## defect complex of an oxygen vacancy and an added hydrogen atom near the a-SiO2/a-InGaZnO4 heterointerface, 5.6 Å into the amorphous SiO2 from interface 1
TASK results
remark: one site in one model; one charge is only metastable; the passivant doesn't stay bonded at the defect; an unsure charge correction; its depth differs with its charge; the same calculation in HSE06 missed its lab check
(+3/+2) charge transition level above the a-InGaZnO4 VBM: 2.54 eV

## oxygen vacancy with 2 incorporated fluorine atoms near the interface of amorphous Al2O3 on amorphous InGaZnO4, 0.7 Å into the amorphous InGaZnO4 from interface 2
r2SCAN meta-GGA results
remark: one site in one model; a metastable level in HSE06; the same calculation in HSE06 missed its lab check
(+2/+1) charge transition level above the a-InGaZnO4 VBM: 0.28 eV
(+1/0) charge transition level above the a-InGaZnO4 VBM: 0.55 eV